Simulation summary

Calculations on CsScF4 (#119) with DFT-LDA (remark: without LO-TO splitting) yield an ω_max(Γ) of 604 cm⁻¹.